{"formula": "W2Re2SSe7", "sg": "P1", "case": "neutral Se vacancy (site 6 of 7), 24-atom cell, from the pure elements", "xc": "r²SCAN+rVV10", "formation enthalpy [eV]": 2.30}